{"formula": "O atom occupying an interstitial site at the asymmetric Σ23 (5 -14 3)/(-5 -13 6) interface between bcc Mo grains misoriented by 40.5°", "case": "site ranked 8 of 86 from the most stable by a learned potential, 0.66 solute atoms per nm²", "xc": "PBEsol + Landauer transport", "remark": "the same calculation in r2SCAN missed its lab check on pure metals' clean boundaries", "ΔRA relative to the clean boundary [fΩ m²]": 0.090, "RA product [fΩ m²]": 0.982, "mean electron reflection probability for incidence from the (5 -14 3) grain [%]": 55.5, "mean electron reflection probability for incidence from the (-5 -13 6) grain [%]": 55.0, "Landauer conductance per unit area [×10¹⁵ S/m²]": 0.5625}
{"formula": "O at the Σ13 (510)[001] symmetric tilt grain boundary in fcc Cu", "case": "interstitial, 3.07 solute atoms per nm²", "xc": "PBEsol + Landauer transport", "remark": "the same calculation in r2SCAN missed its lab check on pure metals' clean boundaries; may not be converged", "ΔRA relative to the clean boundary [fΩ m²]": 0.39, "RA product [fΩ m²]": 0.501, "mean electron reflection probability [%]": 36.2, "Landauer conductance per unit area [×10¹⁵ S/m²]": 0.7223}